Calculated properties

Q: What does r2SCAN give for CaMnS2O8 (C2/m)?
A: The atomic volume is 13 Å3/atom.

Q: What does HSE06 give for γ′-trinickel aluminide (Pm-3m) (+3.6% equibiaxial strain in (110))?
A: The atomic volume is 12 Å3/atom.

Task: estimate the OFR2 result for HfTiCu4In2 (P4/mmm).
Answer: atomic volume 15 Å3/atom

Q: What does HSE06 give for Ca2MgRh2 (Immm)?
A: The atomic volume is 21 Å3/atom.